DFT results

formula; space group; theory; density of states N(E) averaged over approximately EF ± 0.2 eV [states/eV per atom]
Sc4P3S; Cmmm; DFT-LDA; 0.211